Calculated properties

## rutile SnO2 (P42/mnm), Mg on Sn's site, charge -1, spin 1/2, about Cs symmetry, nucleus: Sn with 6 O at 2.01 to 2.14 Å, 2.14 Å from the atom with the most spin
HSE06 hybrid DFT results
remark: the isotropic part lacks core polarization
A(¹¹⁹Sn) principal value (smallest in magnitude): 130 MHz
intermediate-magnitude principal value of the ¹¹⁹Sn hyperfine tensor: 133 MHz
A(¹¹⁹Sn) principal value (largest in magnitude): 148 MHz